DFT results

r2SCAN+rVV10//rev-vdW-DF2 predicts that SiHCl3 adsorbed on Si-terminated hexagonal MoSi2(10-11) (remark: the same calculation in rev-vdW-DF2 missed its lab check on binding energies) has a Gibbs free energy change on adsorption (harmonic) at 200 °C and 10 Pa of 0.77 eV, a Gibbs free energy change on adsorption (harmonic) at 300 °C and 10 Pa of 1.00 eV and a Gibbs free energy change on adsorption (harmonic) at 400 °C and 10 Pa of 1.23 eV.
rev-vdW-DF2 gives Al(CH3CH(CH2)CH3)2Br/Al3Ta(110) (Al-terminated) (remark: this method missed its lab check on binding energies; some starts fell apart, so it may be short-lived) a Gibbs free energy change on adsorption (harmonic) at 200 °C and 10 Pa of -0.24 eV, a Gibbs free energy change on adsorption (harmonic) at 300 °C and 10 Pa of 0.06 eV and a Gibbs free energy change on adsorption (harmonic) at 400 °C and 10 Pa of 0.36 eV.
rev-vdW-DF2 gives Br* on Mo(321) (remark: this method missed its lab check on binding energies) a Gibbs free energy change on adsorption (harmonic) at 200 °C and 10 Pa of -3.25 eV, a Gibbs free energy change on adsorption (harmonic) at 300 °C and 10 Pa of -3.04 eV and a Gibbs free energy change on adsorption (harmonic) at 400 °C and 10 Pa of -2.84 eV.
rev-vdW-DF2 predicts that AlCl3 adsorbed on Ru(0001) (remark: this method missed its lab check on binding energies; some starts fell apart, so it may be short-lived) has a Gibbs free energy change on adsorption (harmonic) at 200 °C and 10 Pa of -1.09 eV, a Gibbs free energy change on adsorption (harmonic) at 300 °C and 10 Pa of -0.84 eV and a Gibbs free energy change on adsorption (harmonic) at 400 °C and 10 Pa of -0.60 eV.
rev-vdW-DF2 predicts that CF4 adsorbed on the Rh(211) surface (remark: this method missed its lab check on binding energies) has a Gibbs free energy change on adsorption (harmonic) at 200 °C and 10 Pa of 0.87 eV, a Gibbs free energy change on adsorption (harmonic) at 300 °C and 10 Pa of 1.07 eV and a Gibbs free energy change on adsorption (harmonic) at 400 °C and 10 Pa of 1.27 eV.
r2SCAN+rVV10//rev-vdW-DF2 predicts that Ti(CH3)Cl3 adsorbed on Si/Ti-terminated C54-TiSi2(131) (axes a < b < c) (remark: the same calculation in rev-vdW-DF2 missed its lab check on binding energies; some starts fell apart, so it may be short-lived) has a Gibbs free energy change on adsorption (harmonic) at 200 °C and 10 Pa of -1.76 eV, a Gibbs free energy change on adsorption (harmonic) at 300 °C and 10 Pa of -1.47 eV and a Gibbs free energy change on adsorption (harmonic) at 400 °C and 10 Pa of -1.18 eV.
RPBE//rev-vdW-DF2 predicts that IrO2 adsorbed on the Ir(211) surface (remark: the same calculation in rev-vdW-DF2 missed its lab check on binding energies) has a Gibbs free energy change on adsorption (harmonic) at 200 °C and 10 Pa of -2.53 eV, a Gibbs free energy change on adsorption (harmonic) at 300 °C and 10 Pa of -2.24 eV and a Gibbs free energy change on adsorption (harmonic) at 400 °C and 10 Pa of -1.95 eV.